Computed values

Crystal & Symmetry & Case & Method & Remark & Result \\
\hline
MoPtNi2 & #119 & - & EAM (force field) & - & elastic tensor component C11 117.8 GPa; elastic tensor component C12 191.1 GPa; elastic tensor component C13 153.5 GPa; elastic tensor component C33 235.5 GPa; elastic tensor component C44 75.19 GPa \\
RbKTlFeO4 & #82 & - & r²SCAN & not the ground state & largest local magnetic moment (spin contribution) 3.937 μ_B; formation energy referenced to the I-4 phases of K2TlFeO4 and Rb2TlFeO4 10.71 meV per atom \\
LaBi2Sn3O6Br3 & #8 & - & HSE06 & - & enthalpy of formation -1.6 eV per atom \\
Cs2TeOF4 & #63 & Bi_Te, on 1 of 4 sublattice sites & HLE17 & - & theoretical maximum bandgap in the neighbourhood of the Fermi energy 3.015 eV; theoretical electronic gap between occupied and empty levels 2.473 eV \\